First-principles data

Task: estimate the r2SCAN result for LaYbH2O4 (Pm) (remark: doubtful: the cell and its end members may not have kept one structure).
Answer: alloy formation enthalpy from the P21/m parent compounds YbHO2 and LaHO2 31.17 meV/atom